Computed values

A gain peak (mostly the Ge-H stretch of GeH bonded to Ge and two Si) in the infrared difference spectrum (after less before, reacting groups only, field normal to the surface, 20 cm-1 line width) of the step H* + H* → H2(g) (with one atom from each of two neighbouring top atoms that aren't dimerised (GeH-H and GeH-H); each site atom also has an outer H) on H-terminated Si(001)-(2×1) (2.4 nm² cell) was studied in r²SCAN+rVV10 (remark: not checked against measurements; this method's intensities are noisy on Si and Ge, and weak ones by twofold or more; the product may have lower forms), where its IR intensity gain per cell, expressed as a single line of equal peak height equals 41 km/mol. Within r²SCAN+rVV10, a gain peak (mostly the antisymmetric C-H stretch of CH3 bonded to C) in the infrared difference spectrum (after less before, reacting groups only, field normal to the surface, 20 cm-1 line width) of the step O-H* + Si(nPr)(OMe)3 → O-Si(nPr)(OMe)2* + MeOH on amorphous SiO<sub>2</sub> surface model (OH coverage = 4.1 nm⁻²) (1.5 nm² cell) (remark: not checked against measurements; one small patch, and a learned potential made the glass; the product may have lower forms) is found to have an IR intensity gain per cell, expressed as a single line of equal peak height of 27 km/mol. A gain peak (mostly the Ge-H stretch of GeH bonded to two Ge) in the infrared difference spectrum (after less before, reacting groups only, field normal to the surface, 20 cm-1 line width) of the step GeH3* → GeH* + H2(g) (at the two atoms of one dimer (Ge-GeH3 and Ge-H)) on otherwise H-covered Ge(001)-2×1 (2.6 nm² cell) was studied in r²SCAN+rVV10 (remark: not checked against measurements; this method's intensities are noisy on Si and Ge, and weak ones by twofold or more; the product may have lower forms), where its IR intensity gain per cell, expressed as a single line of equal peak height equals 13 km/mol. Within r²SCAN+rVV10, a gain peak (mostly the C-H stretch of CH bonded to two C; the higher in wavenumber of 2 such) in the infrared difference spectrum (after less before, reacting groups only, field normal to the surface, 20 cm-1 line width) of the step OH* + aniline → NHPh* + H2O on hydroxylated m-HfO<sub>2</sub>(-111) with 2.3 terminal and 2.3 bridging OH groups per nm² (1.3 nm² cell) (remark: not checked against measurements; the product may have lower forms) is found to have an IR intensity gain per cell, expressed as a single line of equal peak height of 3.5 km/mol.